Calculated properties

rev-vdW-DF2 predicts that MeCp-precovered Ir(211) (1.6 ligands/nm²) with adsorbed H2O (surface cell area 1.82 nm²) has a shortest adsorbate-to-substrate O–Ir bond distance of 2.31 Å and a maximum O–H bond distance in the adsorbate of 0.99 Å.